First-principles data

KPb2I5 [I4/mcm, #140] by r2SCAN+rVV10 → formation energy -0.97 eV/atom
CuNbF6 [Fm-3m, #225] by HSE06+SOC (remark: The electrons are so heavy that they may hop rather than move in bands, which the calculation assumes) → undoped conductivity over relaxation time (900 K) 0.00020 ×10¹⁸ per Ω m s